Simulation summary

[PBE+D3] HgS4Se2Zn5 (Cm), +0.5% equibiaxial strain in (001): electron effective mass = 0.13 m_e
[r2SCAN+D3(BJ)] wurtzite AlN (P63mc), uniaxial strain ∥ [11-20]: -2.4%: electron effective mass = 0.31 m_e
[DFT-PBE] orthorhombic tridymite (O2Si) (C2221), uniaxial strain ∥ [010]: -1%: electron effective mass = 0.55 m_e [expt.: O2Si (amorphous): electron mass 0.5 m_e (film, tunnelling effective mass, thermally grown thin oxide, Fowler-Nordheim tunnelling)]
[DFT-PBEsol] MoNa4O8W (F-43m) (remark: doubtful): electron effective mass = 7.35 m_e
[DFT-PBE] Bi2FeAlO6 (R3), -0.75% biaxial strain in the (0001) plane (remark: doubtful): electron effective mass = 4.13 m_e
[DFT-PBEsol] MnS2Zn (R3m) (remark: not the ground state; doubtful: the gap is so narrow that the bands may be inverted): electron effective mass = 2.92 m_e
[DFT-PBE] Pb3Zr2O7 (I4/mmm): electron effective mass = 0.39 m_e
[DFT-PBEsol] MnS (Cmc21), uniaxial strain ∥ [100]: -0.75% (remark: doubtful): electron effective mass = 1.20 m_e
[PW91] rutile O2Ti (P42/mnm), P = 12 GPa (remark: doubtful): electron effective mass = 0.83 m_e [expt.: O2Ti (anatase, I41/amd) at ambient pressure: electron mass 1 m_e (single crystal)]
[revTPSS] AlGaLu2O6 (P-6m2): electron effective mass = 0.38 m_e
[DFT-PBEsol] YInH6O6 (P-6): electron effective mass = 0.37 m_e
[DFT-PBE] Li2TaNbO6 (C2/m) (remark: doubtful): electron effective mass = 3.92 m_e
[PW91] ordered In0.5Sc0.5N (P3m1): electron effective mass = 0.21 m_e
[DFT-PBE] HgTe (P3221), -1% biaxial strain in the (0001) plane: electron effective mass = 0.53 m_e [expt.: unstrained HgTe (phase not stated): electron mass 0.03 m_e (bulk, approximate value)]
[r2SCAN+D3(BJ)] 3R-S2W, uniaxial strain ∥ [0001]: +2%: electron effective mass = 0.57 m_e
[DFT-r2SCAN] hexagonal WO3 (P6/mmm), at 1.5 GPa: electron effective mass = 0.28 m_e [expt.: WO3 (P21/c) at ambient pressure: electron mass 0.9 m_e (298 K, approximate value)]
[DFT-PBEsol] La8N4Te3Se3 (Pm): electron effective mass = 0.69 m_e
[rev-vdW-DF2] BaO (P4/nmm), in the PbO lattice: electron effective mass = 0.42 m_e [expt.: unstrained BaO (phase not stated): electron mass 0.86 m_e (500 to 700 K, polaron, Hall mobility)]
[LAK] NaInO2 (R-3m): electron effective mass = 0.30 m_e
[PBE+D3(BJ)] SSeW (P-6m2), (0001) plane strained biaxially by +2%, remaining dimensions unchanged: electron effective mass = 0.42 m_e
[DFT (LDA)] IIn, ultrathin sheet, uniaxial strain of +1% in the sheet plane, transverse to the shortest primitive vector: electron effective mass = 0.20 m_e
[RPBE] BInN2 (R3m): electron effective mass = 0.17 m_e
[DFT-r2SCAN] vacancy-ordered double perovskite Cs2SnCl6 (Fm-3m), +2.4% biaxial strain in the (001) plane, other dimensions held: electron effective mass = 0.67 m_e
[DFT-PBEsol] ordered Ge0.1Si0.9 (I-4m2), uniaxial strain ∥ [100]: -0.8% (remark: doubtful): electron effective mass = 0.26 m_e